- Mg$_2$OS (Pmmn), +1.6% biaxial strain in the (001) plane: DFT-r2SCAN maximum first-shell bond length around sulfur 2.815 Å, lattice strain perpendicular to the (001) planes -0.979 %
- Sr$_2$HfS$_4$ (Pbam), +1% uniaxial strain along [010]: DFT-r2SCAN maximum first-shell bond length around sulfur 2.633 Å, mean transverse strain ε$_{trans}$ -0.315 %
- BaMg$_2$SeS$_2$ (Immm), +1.5% uniaxial strain along [001]: DFT-r2SCAN maximum first-shell bond length around sulfur 2.626 Å, mean transverse strain ε$_{trans}$ -0.366 %
- Cd3Hg2S4Te (Imm2), at 2 GPa: DFT-r2SCAN maximum first-shell bond length around sulfur 2.562 Å, ΔV/V$_0$ -3.332 %
- Ge$_4$S$_2$SeTe (Cm), at 1 GPa: DFT-PBEsol maximum first-shell bond length around sulfur 2.568 Å, ΔV/V$_0$ -2.061 %
- SiS$_2$ (Pna2$_1$), +0.75% biaxial strain in the (001) plane: DFT-HSE06 maximum first-shell bond length around sulfur 2.148 Å, lattice strain perpendicular to the (001) planes -0.149 %
- InPS3Se (P1), +1.5% uniaxial strain along [001]: DFT-r2SCAN maximum first-shell bond length around sulfur 2.053 Å, mean transverse strain ε$_{trans}$ -0.380 %
- Sr$_2$Hf$_3$S$_8$ (C2/m), at 4 GPa: DFT-r2SCAN maximum first-shell bond length around sulfur 2.918 Å, ΔV/V$_0$ -6.140 %